Simulation summary

crystal; space group; system; theory; remark; work function φ [eV]
CoAg2Al2; R3m; (11-20) surface, 7.0 Å film; DFT-PBEsol; -; 4.3
Zr2AuAl2(100) slab; P4/mbm; film 19.7 angstroms in thickness; WC; -; 3.4
MgPt5Ag2(100) slab; I4/mmm; film 5.9 angstroms in thickness; DFT-r2SCAN; -; 5.0
HfTi2VSe8; -; I replacing Se (I_{Se}) (next to 1 Hf and 2 Ti) in a sheet, 1 out of 16; N12; doubtful; 5.2
Ti2Ag; I4/mmm; (101) surface, 14.1 Å film; SG4; -; 3.3
La3B2N4; -; slab model of the (100) surface, ~7 Å thick, outermost La replaced by Ce; DFT-PBEsol; -; 2.8
CsC8(10-10) slab; P6/mmm; film 17.2 angstroms in thickness; DFT-PBEsol; -; 2.8
Cr2Al3; P4132; (001) surface, 6.5 Å film; DFT-r2SCAN; doubtful; 4.5